| Crystal | Case | Theory | Remark | m(Cl) within the atomic spheres at t = 8.8 fs [μB] | m(Cl) within the atomic spheres at t = 19.3 fs [μB] | m(Cl) within the atomic spheres at t = 29.8 fs [μB] | m(Cl) within the atomic spheres at t = 41.8 fs [μB] | m(Cl) within the atomic spheres at t = 55.3 fs [μB] |
|---|---|---|---|---|---|---|---|---|
| reconstructed OH-terminated amorphous Al₂O₃ surface with 0.9 HCl/nm² added | recoil ejection of Cl from the surface, kick along the outward normal to the Cl atom, which has 1 Cl-Al bond to the surface and lies 0.34 Å below the highest atom, 1.11 nm² cell at 0 K, one trajectory after a recoil of 6.255 eV | r²SCAN molecular dynamics | a learned potential made the glass | 0.00 | 0.00 | 0.00 | 0.00 | 0.00 |